Computed values

According to transition-state theory on optB88-vdW//r2SCAN+rVV10, the reaction O-H* + Si3H8 → O-SiH(SiH3)2* + H2 on amorphous Al2O3 film surface with an areal OH density of 7.2/nm² (supercell area 1.11 nm², p_gas = 10 Pa) (remark: r2SCAN+rVV10 missed its lab check on sticking probabilities; a higher saddle may lie on the way; an unconfirmed saddle; an upper limit; from a constrained structure, not a true saddle; includes a surface proton's move; one patch of a glass that a learned potential made; other bonds change too; the slab has a lower form) has a log10 of the net rate per site in s⁻¹, ignoring competing reactions (150 °C) of -4.7, a log10 of the net rate per site in s⁻¹, ignoring competing reactions (250 °C) of -4.1, a log10 of the net rate per site in s⁻¹, ignoring competing reactions (350 °C) of -3.7 and a log10 of the net rate per site in s⁻¹, ignoring competing reactions (450 °C) of -3.4.
According to transition-state theory on optB88-vdW//r2SCAN+rVV10, trihydrido(trimethylamine)aluminium adsorbed on amorphous SiO2 film surface with an areal OH density of 4.1/nm² (1.45 nm² surface unit cell) (remark: not checked against measurements; one patch of a glass that a learned potential made; the slab has a lower form) has a Arrhenius activation energy of molecular desorption (250 °C) of 1.24 eV, a log10 of the rate constant of molecular desorption in s⁻¹ (150 °C) of 2.0, a log10 of the rate constant of molecular desorption in s⁻¹ (250 °C) of 4.9, a log10 of the rate constant of molecular desorption in s⁻¹ (350 °C) of 6.8 and a log10 of the rate constant of molecular desorption in s⁻¹ (450 °C) of 8.1.